Simulation summary

We ran HSE06 ΔSCF on r2SCAN+rVV10 geometries on an N atom (in a molecule with no bond to the surface; bonded to C and Mo; one of 2 alike) of intact adsorbed Mo(NtBu)2(NMe2)2 on β-Si3N4(0001) with 6.0 NH2 and 6.0 NH per nm² (coverage 0.67 per nm²) (remark: its lab check passed, but had no case like this) and found that its N 1s binding energy (referenced to the vacuum level of the adsorbate-free surface, calibrated to one measured line) is 401.62 eV and its N 1s core-level shift with respect to the substrate line is 1.18 eV.